DFT results

NiAs-type VTe, (21-30) face by r2SCAN => surface energy γ 1.11 J/m²
LiCu2AlS4 (space group I-4), (121) surface by r2SCAN => surface energy γ 0.51 J/m²